r2SCAN predicts that an In atom (neighbours O at 2.08, 2.10, 2.16, 2.20 and 2.25 Å; nearest metal Ga at 2.92 Å; 5.0 Å from the defect) at an O vacancy (charge +1; the missing O was bonded to 3 In; nearest metals In at 1.9 Å, In at 2.0 Å, In at 2.2 Å, Zn at 3.1 Å and In at 3.2 Å) in amorphous InGaZnO4 (remark: a learned potential made the glass; it may ionize in a larger cell; this form is never the stable one in HSE06) has a net s spin on the atom (in its PAW sphere) of 0.005 electrons, a net p spin on the atom (in its PAW sphere) of 0.002 electrons and a net d spin on the atom (in its PAW sphere) of 0.000 electrons.
PBE0-D3(BJ)//ωB97X-D3(BJ) gives the gas-phase ion-pair formation e⁻ + FeOF2 → FeOF⁺ + F⁻ + e⁻ (remark: not checked against measurements; a ground state's spin is unsure) a thermochemical threshold energy at 0 K of 10.95 eV.
HSE06 predicts that interstitial O in a stack of monoclinic ZrO$_{2}$(010) sandwiched between TiN(001) electrodes (4.1 Å deep in the electrode from interface 1, areal density 9.2×10¹³ cm⁻²) (remark: one site in one model; the defect moves or rebonds away from this site; only metastable here; not checked against measurements) has a formation energy at the electrode's Fermi level (against O2 molecules) of 1.60 eV.
rev-vdW-DF2 predicts that the Cu(111) slab with a single Mn-for-Cu substitution at 4.1 Å depth (remark: this method missed its lab check on pure metals) has a substitution energy (Mn taken from a free Mn atom, Cu returned to solid Cu) of -3.43 eV.
rev-vdW-DF2 predicts that Al(N(CH3)2)(dmap) adsorbed on Al-terminated θ-CuAl2(001) (dmap: 1-dimethylamino-2-propoxide) has a net Bader charge on the adsorbate of -0.43 e, a work function change on adsorption (one adsorbate per 1.83 nm²) of -1.25 eV and a highest harmonic wavenumber of the adsorbate of 3045 cm-1.
a collision-limit estimate on ωB97M(2)//PBE0-D3(BJ) gives the gas-phase reaction CoCl2 → CoCl + Cl (remark: not checked against measurements) a log10 of an upper bound on the high-pressure rate constant in s⁻¹ (200 °C) of -28.2, a log10 of an upper bound on the high-pressure rate constant in s⁻¹ (300 °C) of -20.4 and a log10 of an upper bound on the high-pressure rate constant in s⁻¹ (400 °C) of -15.0.
rev-vdW-DF2 + harmonic transition-state theory predicts that inward diffusion of O at the Ni/Si-terminated NiSi(111) surface (axes b < a < c, the most weakly bound atom of an adsorbed layer of 5.2 O atoms/nm² (4 per cell), with the others left on the surface, from its most stable site on the surface to that up to 2.15 Å deep) (remark: not checked against measurements; the layer reconstructs the surface, and other reconstructions may be lower; rough, as the saddle is mainly a motion of other atoms; the saddle leads to a state with a displaced host atom) has a log10 of the rate constant in s⁻¹ (200 °C) of -9.9, a log10 of the rate constant in s⁻¹ (300 °C) of -5.9 and a log10 of the rate constant in s⁻¹ (400 °C) of -3.1.
r2SCAN predicts that an O atom (neighbours Zn at 1.90 Å (which has 4 O), Zn at 1.91 Å (4 O), Zn at 1.93 Å (3 O); 3.62 Å from the defect) at an O vacancy holding one H (charge -1; as H on metal; the missing O was bonded to 1 In and 3 Zn; nearest metals In at 1.9 Å, Zn at 1.9 Å, Zn at 2.3 Å, Zn at 2.4 Å and Zn at 3.6 Å) in a-InZnO (In:Zn = 1:2) (remark: such values missed their lab check; a learned potential made the glass; it may ionize in a larger cell; metals trap two of the electrons, and in HSE06 such forms are almost never as stable as charge +1) has a quadrupole coupling C_Q of ¹⁷O of 4.93 MHz and a field-gradient asymmetry η of 0.40.
transition-state theory on ωB97M-V//r²SCAN+rVV10 predicts that the reaction [C2F3O2]* + Hf(NMe2)4 → NMe2* + [C2F3O2]Hf(NMe2)3 (Hf(NMe2)4 = tetrakis(dimethylamido)hafnium) at a full inhibitor layer of CF3COOH (bound by CF3COOH + OH* → C2O2F3* + H2O; 3.4 per nm²) on OH-terminated amorphous SiO$_{2}$ (4.1 OH nm⁻²) (supercell area 1.45 nm², p$_{gas}$ = 10 Pa) (remark: not checked against measurements; a higher saddle may lie on the way; from a constrained structure, not a true saddle; one patch of a glass that a learned potential made; the slab has a lower form; with estimated vibrations) has a log10 of the reaction probability per collision (250 °C) of -3.3.
r²SCAN+rVV10 predicts that the reaction Si-O + HF → Si-F + H-O of one molecule with one Si-O bond in Si$_{32}$C$_{16}$O$_{48}$H$_{32}$ model of organosilicate glass (SiCOH) in which one bridge in four is CH$_{2}$ (representative scissile bond of 1.63 Å, attacked Si center 4-fold coordinated by O, departing O 2-fold by Si with a bond angle of 128°) (remark: this method missed its lab check on reaction energies; the glass is a bond-switching model) has a free energy of reaction (each gas at 1 bar, 25 °C) of 0.85 eV, a free energy of reaction (each gas at 1 bar, 400 °C) of 1.41 eV and a free energy of reaction (each gas at 1 bar, 900 °C) of 2.14 eV.
HSE06 on r²SCAN geometries gives interstitially incorporated Pb in amorphous InGaZnO$_{4}$ (total charge +3, E$_{F}$ halfway between the band edges, sample mean over cells with the metal at each cell's lowest-energy site) (remark: not checked against measurements; a learned potential made the glass) a solution energy (against a free Pb atom) of -3.97 eV.
CCSD(T)//ωB97X-D3(BJ) gives the gas-phase dissociative ionization e⁻ + GaMeCl2 → GaCl2 + CH3⁺ + 2 e⁻ (remark: not checked against measurements) a thermochemical threshold energy at 0 K of 13.07 eV.
PBE0-D3(BJ) gives gaseous Sn(NEtMe)4 a dipole moment of 0.57 D, a HOMO energy of -5.69 eV, a theoretical HOMO-LUMO gap of 5.45 eV, a zero-point energy of 1156.3 kJ/mol, a standard entropy at 298 K of 709 J/(mol K) and a harmonic wavenumber of the strongest infrared band of 2947 cm-1.
optB88-vdW//r²SCAN+rVV10 gives the reaction [C2H5S]* + Hf(NMe2)4 → NMe2* + [C2H5S]Hf(NMe2)3 (Hf(NMe2)4 = tetrakis(dimethylamido)hafnium) at a full inhibitor layer of diethyl sulfide (bound by Et2S → C2H5S* + C2H5*; 2.7 per nm²), less one molecule per cell, on W (110), bare (1.48 nm² of surface per supercell) (remark: not checked against measurements) a reaction energy (from the separated reactants to the adsorbed products) of -0.21 eV and a reaction energy (from the separated reactants to the separated products) of 0.85 eV.
optB88-vdW//rev-vdW-DF2 gives the reaction TaCl5(g) + 11 SiH2Cl2(g) → TaSi2(s) + 9 SiHCl3(g) + 13/2 H2(g) (remark: this method missed its lab check, putting depositions too far uphill) an electronic reaction energy of -1.44 eV, a reaction free energy with each gas at 1 bar (200 °C) of -2.88 eV, a reaction free energy with each gas at 1 bar (300 °C) of -3.13 eV and a reaction free energy with each gas at 1 bar (400 °C) of -3.40 eV.
B2GP-PLYP-D3(BJ)//ωB97X-D3(BJ) predicts that the dissociative (e,2e) reaction of gas-phase SiH$_{2}$I$_{2}$ leading to neutral SiHI$_{2}$ and the H⁺ ion (remark: not checked against measurements) has a thermochemical threshold energy at 0 K of 17.15 eV.
transition-state theory on r²SCAN+rVV10 with RPBE's prefactor predicts that a single Cu adatom on Co(0001) with Pb in a quarter of its top layer (remark: not checked against measurements; the added element's arrangement is assumed; the prefactor is assumed, and may be tenfold off) has a rate per path of exchange with a surface atom (25 °C) of 0.0014 s⁻¹, a rate per path of exchange with a surface atom (100 °C) of 1.5 s⁻¹, a rate per path of exchange with a surface atom (250 °C) of 4600 s⁻¹ and a rate per path of exchange with a surface atom (400 °C) of 390000 s⁻¹.
r²SCAN+rVV10 gives Be substituting for Sn in free-standing monolayer 1T-SnS$_{2}$ (remark: a lower bound, as the guest's own compounds aren't counted; not checked against measurements) a formation energy when neutral (Sn-rich, with Be from hcp Be) of 1.21 eV and a formation energy when neutral (S-rich, with Be from hcp Be) of -0.17 eV.
RPBE + transition-state theory with r²SCAN vibrations gives yttrium monosilicide (Cmcm, No. 63) (stoichiometric compound) (remark: the same calculation in r2SCAN missed its lab check on diffusion in compounds; a lower path may exist) a Arrhenius activation energy at 300 °C of the net-transport (not tracer) diffusivity of whole formula units (along b) of 4.39 eV, a log10 of the net-transport (not tracer) diffusivity of whole formula units in cm²/s at 100 °C (along b) of -58.5, a log10 of the net-transport (not tracer) diffusivity of whole formula units in cm²/s at 300 °C (along b) of -37.8 and a log10 of the net-transport (not tracer) diffusivity of whole formula units in cm²/s at 400 °C (along b) of -32.0.
HSE06+rVV10 on r²SCAN+rVV10 geometries predicts that Sn/1H-WS$_{2}$ free-standing monolayer with one S2 double vacancy, both S atoms of a column removed (one Sn atom) (remark: the same calculation in r2SCAN+rVV10 missed its lab check) has a binding energy (at its deepest site, against the free atom, positive if bound) of 3.08 eV, an energy relative to the free atom (at the transition state for passing through) of 1.02 eV, an energy relative to an adatom on the pristine sheet (at its deepest site) of -2.10 eV and an energy relative to an adatom on the pristine sheet (at the transition state for passing through) of 2.00 eV.
r²SCAN+rVV10 predicts that a free-standing (111) film of 5 cation layers cut from polar orthorhombic (Pca21) HfO2 (polar axis c, with 1 × (Cl⁻ added on the positive face and H⁺ added on the negative face) per 45 Å² cell) (remark: not checked against measurements) has a change from the bulk in the spacing between cation layers 1 and 2 (counted from the polarization's positive face) of 0.0 %, a change from the bulk in the spacing between cation layers 2 and 3 (counted from the polarization's positive face) of -0.2 %, a change from the bulk in the spacing between cation layers 3 and 4 (counted from the polarization's positive face) of 0.1 % and a change from the bulk in the spacing between cation layers 4 and 5 (counted from the polarization's positive face) of -0.4 %.
r²SCAN ΔSCF on HSE06 geometries gives an In atom (bonded to 7 O at 2.20 to 2.40 Å; 4.6 Å into the amorphous In2O3 from the interface) in a stack of a-HfO$_{2}$ on a-In$_{2}$O$_{3}$ (remark: atoms' shifts narrowly missed their lab check; one small model of the interface) a core-level In 3d binding-energy shift (relative to the mean line inside the amorphous In2O3) of 0.01 eV.
harmonic transition-state theory on RPBE//rev-vdW-DF2 predicts that the reaction HI* → H* + I* on Sc/Si-terminated ScSi(010) (axes c < a < b) (remark: the program warned about an electronic state; the saddle is mainly another motion than the bond's breaking) has a log10 of the backward rate constant in s⁻¹ (300 °C, per site at unit coverages) of -9.5.
r²SCAN+rVV10 on r²SCAN geometries predicts that Sr dissolved interstitially in a-SiCN:H with 39% H (total charge +2, E$_{F}$ halfway between the band edges, sample mean over cells with the metal at each cell's lowest-energy site) (remark: not checked against measurements; the glass is a bond-switching model; the glass settled further in some cells) has a solution energy (against bulk Sr) of -0.29 eV and a solution energy (against a free Sr atom) of -2.27 eV.
ωB97X-D3(BJ) predicts that the activated complex through which MoO$_{2}$I$_{2}$ and Al(CH$_{3}$)$_{3}$ exchange ligands in the gas phase to form MoO$_{2}$(CH$_{3}$)I and Al(CH$_{3}$)$_{2}$I (singlet-state reaction) has a Al-I distance (forming bond) of 4.54 Å and a Al-I Mayer bond order (forming bond) of 0.00.
r²SCAN+rVV10 predicts that TiO$_{2}$:Ga,Cl (rutile, 2 Ga_Ti + 2 Cl_O in 8 f.u.) (minimum-energy configuration among those examined, no residual stress, sp. gr. Cm, rutile parent-cell axes (a ≤ b)) (remark: not checked against measurements) has a lattice constant a of 4.865 Å, a lattice constant b of 4.865 Å, a lattice constant c of 2.977 Å, a volume per formula unit of 34.85 Å³ and a largest deviation of a cell angle from 90° of 8.5 degrees.
DD-PBE0 on HSE06 geometries gives N incorporated on the O sublattice in theta-alumina (charge 0, spin 1/2, on the O site with 3 Al at a mean 1.79 Å, about Cs symmetry, nucleus: O with 3 Al at 1.75 to 1.87 Å, 2.85 Å from the atom with the most spin, mean of 2 alike) an isotropic ¹⁷O hyperfine coupling a of -2.36 MHz, an axial ¹⁷O hyperfine coupling b (A∥ = a + 2b) of -2.16 MHz, a quadrupole coupling eQVzz/h of ¹⁷O of 2.96 MHz and a net spin on the atom (in its Voronoi cell) of 0.010 electrons.
LAK on r²SCAN geometries predicts that a Zn atom (bonded to 3 O at 1.87 to 1.91 Å) in amorphous In-Zn oxide (In:Zn = 1:3) (defect-free, quenched sample 3) (remark: such values missed their lab check; a learned potential made the glass) has a quadrupole coupling C_Q of ⁶⁷Zn of 52.0 MHz.
vdW-DF2 predicts that acetic acid adsorbed on bare cubic TaN(100), distorted (coverage 0.65 per nm², reacted: split into C2H3O (on Ta) and OH (on Ta), 1 C-O bond opened) (remark: the same calculation in r2SCAN+rVV10 missed its lab check; the thin slab distorts; the surface is metastable, as it has a lower form; other products may be lower) has a reactive adsorption energy from the gas (negative if exothermic) of -2.93 eV.
ωB97M-V//ωB97X-D3(BJ) predicts that the CH$_{2}$F + CH$_{3}$ dissociation channel of the isolated C$_{2}$H$_{5}$F molecule (parent molecule: fluoroethane) (remark: not checked against measurements) has a bond dissociation energy at 0 K of 3.94 eV.
DD-PBE0 on HSE06 geometries predicts that Al incorporated on the Ti sublattice in anatase (titanium dioxide) (charge +1, spin 1, about Cs symmetry, nucleus: O with 1 Al at 1.98 Å and 2 Ti at 2.10 to 2.28 Å, with the most spin, mean of 2 alike) (remark: a lower, rearranged state exists) has an isotropic ¹⁷O hyperfine coupling a of -20.9 MHz, an axial ¹⁷O hyperfine coupling b (A∥ = a + 2b) of -62.1 MHz, a quadrupole coupling eQVzz/h of ¹⁷O of -13.3 MHz and a net spin on the atom (in its Voronoi cell) of 0.837 electrons.
B2GP-PLYP-D3(BJ)//ωB97X-D3(BJ) predicts that the gas-phase EI fragmentation of InH$_{3}$(CO) giving [InH$_{3}$]⁺ (a loose complex of fragments) + CO + 2e⁻ (remark: not checked against measurements) has a thermochemical threshold energy at 0 K of 9.73 eV.